Within r2SCAN+rVV10, the etch step F2(g) → 2 F (together on a further Si), with the surface's Si-Si and Si-H parted, and Si-H formed (the first reaction of F2 near the Si-Si dimer bond of (*Si)2(*SiH)SiF) on Si(100)-(2×1), with one H on each dimer atom (1.18 nm² cell) (remark: other bonds change too) is found to have a zero-point correction to the reaction energy (from the separated reactants to the product) of 0.07 eV.